Computed values

r2SCAN ΔSCF on r2SCAN+rVV10 geometries predicts that a surface Rh atom (bonded to H and 9 Rh; level with the adsorbate-free surface's top heavy atom; one of 3 alike) beside the adsorbed product of the step H2O → OH* + H* (H2O dissociates at a bond to H) on clean Rh(111) (surface concentration Γ = 1.01 nm⁻²) (remark: the product may have lower forms) has a core-level Rh 3d5/2 binding energy (from the Fermi level, calibrated to one measured line) of 306.82 eV, a core-level Rh 3d5/2 binding-energy shift (relative to the substrate's own line) of -0.40 eV, an initial-state part of the Rh 3d5/2 shift (relative to the substrate's own line) of -0.45 eV and a final-state (screening) part of the Rh 3d5/2 shift (relative to the substrate's own line) of 0.05 eV.